r²SCAN predicts that LaMg$_{5}$Pt$_{2}$ (Immm, #71) has a stiffness matrix element C$_{44}$ of 19.0 GPa, a stiffness matrix element C$_{55}$ of 24.0 GPa and a stiffness matrix element C$_{66}$ of 44.4 GPa. r²SCAN gives ZrWSi (Pnma, #62) a stiffness matrix element C$_{44}$ of 139 GPa, a stiffness matrix element C$_{55}$ of 116 GPa and a stiffness matrix element C$_{66}$ of 159 GPa. r2SCAN+rVV10 predicts that Cs$_{2}$CeSc$_{2}$Se$_{6}$ (C2/m, #12) has a stiffness matrix element C$_{11}$ of 66.4 GPa, a stiffness matrix element C$_{12}$ of 22.7 GPa, a stiffness matrix element C$_{13}$ of 16.7 GPa, a stiffness matrix element C$_{22}$ of 67.9 GPa, a stiffness matrix element C$_{23}$ of 17.8 GPa and a stiffness matrix element C$_{33}$ of 58.9 GPa. r2SCAN+rVV10 predicts that C$_{12}$H$_{8}$Br$_{2}$CoN$_{4}$ (P-1, #2) has a stiffness matrix element C$_{11}$ of 27.9 GPa, a stiffness matrix element C$_{12}$ of 3.4 GPa, a stiffness matrix element C$_{13}$ of 9.0 GPa, a stiffness matrix element C$_{22}$ of 22.9 GPa, a stiffness matrix element C$_{23}$ of 11.1 GPa and a stiffness matrix element C$_{33}$ of 46.3 GPa. r2SCAN+rVV10 gives SiP (silicon phosphide) (C2/m, #12) a stiffness matrix element C$_{44}$ of 33.1 GPa, a stiffness matrix element C$_{55}$ of 24.1 GPa, a stiffness matrix element C$_{66}$ of 26.3 GPa, a stiffness matrix element C$_{15}$ of 14.2 GPa, a stiffness matrix element C$_{25}$ of 8.8 GPa and a stiffness matrix element C$_{35}$ of 28.9 GPa. r²SCAN predicts that LiDyP$_{4}$O$_{12}$ (lithium dysprosium tetraphosphate) (C2/c, #15) has a stiffness matrix element C$_{46}$ of 4.1 GPa. r2SCAN+rVV10 gives C$_{10}$H$_{6}$Cd$_{2}$O$_{10}$ (C2/c, #15) a stiffness matrix element C$_{44}$ of 10.6 GPa, a stiffness matrix element C$_{55}$ of 12.9 GPa, a stiffness matrix element C$_{66}$ of 29.6 GPa, a stiffness matrix element C$_{15}$ of -17.2 GPa, a stiffness matrix element C$_{25}$ of -0.7 GPa and a stiffness matrix element C$_{35}$ of -2.7 GPa. r²SCAN gives NbAl$_{10}$ (Fd-3m, #227) a stiffness matrix element C$_{11}$ of 121 GPa, a stiffness matrix element C$_{12}$ of 79.6 GPa and a stiffness matrix element C$_{44}$ of 70.5 GPa. r²SCAN gives MgHf$_{2}$Rh$_{3}$ (P4/mmm, #123) a stiffness matrix element C$_{11}$ of 202 GPa, a stiffness matrix element C$_{12}$ of 202 GPa, a stiffness matrix element C$_{13}$ of 93.9 GPa, a stiffness matrix element C$_{33}$ of 249 GPa, a stiffness matrix element C$_{44}$ of 61.3 GPa and a stiffness matrix element C$_{66}$ of 81.2 GPa. r²SCAN gives SrGa$_{2}$Sn$_{4}$ (Cmmm, #65) (remark: elastically unstable) a stiffness matrix element C$_{44}$ of -1.2 GPa, a stiffness matrix element C$_{55}$ of 29.7 GPa and a stiffness matrix element C$_{66}$ of -0.3 GPa. r2SCAN+rVV10 predicts that Sr$_{8}$Sb$_{5}$I (I-4, #82) has a stiffness matrix element C$_{11}$ of 70.6 GPa, a stiffness matrix element C$_{12}$ of 15.1 GPa, a stiffness matrix element C$_{13}$ of 14.8 GPa, a stiffness matrix element C$_{33}$ of 73.0 GPa, a stiffness matrix element C$_{44}$ of 18.2 GPa and a stiffness matrix element C$_{66}$ of 17.9 GPa. r²SCAN gives Pd$_{2}$Cu$_{7}$ (P-31m, #162) a stiffness matrix element C$_{11}$ of 258 GPa, a stiffness matrix element C$_{12}$ of 132 GPa, a stiffness matrix element C$_{13}$ of 111 GPa, a stiffness matrix element C$_{33}$ of 281 GPa, a stiffness matrix element C$_{44}$ of 50.3 GPa and a stiffness matrix element C$_{15}$ of 27.1 GPa.